crystal & space group & case & functional & result \\
\hline
La$_4$NiZn$_3$ & P4/mmm, no. 123 & - & DFT-r2SCAN & wavelength (dip in reflectance) 620 nm; reflectance (dip in reflectance) 57 % \\
CsAgCmSe3 & Cmcm & - & r2SCAN+rVV10 & plasma frequency 1.53 eV; rms Fermi velocity 2.09 ×10⁵ m/s; resistivity times mean free path 52.1 ×10⁻¹⁶ Ω m²; lowest plasma frequency 0.52 eV; highest plasma frequency 2.06 eV; resistivity times mean free path along best axis 29.5 ×10⁻¹⁶ Ω m² \\
SrMg$_9$Pd$_3$ & C2/m, no. 12 & - & DFT-r2SCAN & interband ε2 (3 eV) 5.6; interband ε2 (5 eV) 2.6 \\
Ca$_4$Ga$_2$Sn$_5$ & P2/m, no. 10 & Sn-119 Mossbauer data & DFT-r2SCAN & mean isomer shift against CaSnO3 or SnO2 2.26 mm/s \\
NiAu$_5$Ga$_4$ & C2/m, no. 12 & - & DFT-r2SCAN & interband ε2 (0.5 eV) 101; interband ε2 (0.75 eV) 69; interband ε2 (1 eV) 44; interband ε2 (1.25 eV) 35; interband ε2 (1.5 eV) 29; interband ε2 (2 eV) 19 \\
Li6HgSn & R-3m & - & DFT-r2SCAN & resistivity times mean free path along worst axis 19.3 ×10⁻¹⁶ Ω m² \\
IrAl$_5$ & I4/mcm, no. 140 & Ir-193 Mossbauer data & DFT-r2SCAN & isomer shift against Ir metal (Ir) 0.49 mm/s \\
Li$_2$ScInCl$_6$ & R$\bar{3}$, no. 148 & - & r2SCAN+rVV10 shifted to the HSE06 gap & onset of direct absorption at 1 per μm 4.23 eV; calculated onset above band gap 0.30 eV; onset of direct absorption at 10 per μm 4.30 eV; direct absorption at 589 nm 0.00 per μm; efficiency of an ideal solar cell 0.5 μm thick by direct absorption 0.0 % \\
Ta$_2$NiRu & I4/mmm, no. 139 & - & DFT-r2SCAN & states at the Fermi level per eV per atom of its element (Ta 5d) 0.77; states at the Fermi level per eV per atom of its element (Ni 3d) 0.37; states at the Fermi level per eV per atom of its element (Ru 4d) 0.33 \\
Mg(VO)2(PO4)2 & C2/m & - & r2SCAN+U & elastic constant (C46) 3.6 GPa \\
Mn$_3$VSb$_2$(PO$_4$)$_6$ & R3, no. 146 & - & r2SCAN+U & formation energy -2.2 eV/atom \\
Fe$_2$RhPd & P4/mmm, no. 123 & - & DFT-r2SCAN & reflectance (450 nm) 57 %; reflectance (550 nm) 56 %; reflectance (633 nm) 56 %; reflectance (650 nm) 57 % \\
Na2BiPuS4 & P2/m & - & DFT-r2SCAN & electron mass (at 11° from [101]) 15 m_e; electron mass (along b) 28 m_e; electron mass (at 11° from [10−1]) 46 m_e \\
TlZrPS$_5$ & P$\bar{1}$, no. 2 & - & r2SCAN+rVV10 & calculated least direct gap 2.01 eV; calculated band gap with spin-orbit coupling 1.87 eV \\
Pd$_2$AgGe$_4$ & R$\bar{3}$m, no. 166 & - & DFT-r2SCAN & width of hyperbolic range 0.00 eV; mean interband ε2 from 800 to 2500 nm 46 \\
V$_{12}$ZnGe$_3$ & Pmmm, no. 47 & - & DFT-r2SCAN & calculated band gap 0.0 eV \\